{"compound": "OSG (SiCOH) with a Si-CH₂-Si to Si-O-Si ratio of 1:3 (Si₃₂C₁₆O₄₈H₃₂ cell)", "system": "one Ne atom, at one cell's lowest site, centred 2.33 Å from the nearest atom of the undisturbed glass, closest contact Ne to H 2.45 Å, at rest", "method": "r2SCAN+rVV10", "remark": "the glass is a bond-switching model", "Bader atomic charge Q(Ne) [e]": -0.02, "maximum host-atom displacement [Å]": 0.15, "deformation energy of the glass [eV]": 0.00}
{"compound": "P at a subsurface interstitial site of Ru(0001)", "system": "1.7 P atoms/nm², most stable site 2.15 to 4.3 Å deep", "method": "rev-vdW-DF2", "ν_min(P) (lowest of 3 modes, fixed host) [cm⁻¹]": 347, "P vib. freq. (fixed host, 2nd highest of 3 modes) [cm⁻¹]": 480, "ν_max(P) (highest of 3 modes, fixed host) [cm⁻¹]": 544}